First-principles data

r2SCAN run on rhombohedral Fe4Hf3Sc (space group No. 166) finished: minimum Hf–Fe interatomic distance = 2.67 Å, minimum Sc–Fe interatomic distance = 2.71 Å
r2SCAN run on tetragonal BiFePd6 (space group No. 123) finished: minimum Fe–Pd interatomic distance = 2.71 Å, shortest Pd–Pd distance = 2.71 Å, minimum Pd–Bi interatomic distance = 2.82 Å
r2SCAN+U+rVV10 run on monoclinic Co3O8Te (space group No. 13) finished: minimum Co–O interatomic distance = 1.84 Å, minimum Te–O interatomic distance = 1.93 Å
r2SCAN run on Ta3RuRh2 (space group Imma) finished: minimum Ta–Ru interatomic distance = 2.72 Å, minimum Ta–Rh interatomic distance = 2.75 Å
r2SCAN run on monoclinic CaGeHfO5 (space group No. 15) finished: minimum Ge–O interatomic distance = 1.75 Å, minimum Hf–O interatomic distance = 2.01 Å, minimum Ca–O interatomic distance = 2.24 Å
r2SCAN+rVV10 run on cubic AuBi (space group No. 225) finished: minimum Au–Bi interatomic distance = 2.92 Å
r2SCAN run on Yb2FeAl3 (space group R-3m) finished: minimum Fe–Al interatomic distance = 2.68 Å, minimum Yb–Al interatomic distance = 3.14 Å
r2SCAN run on orthorhombic P4PdSr3 (space group No. 71) finished: shortest P–P distance = 2.24 Å, minimum Pd–P interatomic distance = 2.43 Å, minimum Sr–P interatomic distance = 3.06 Å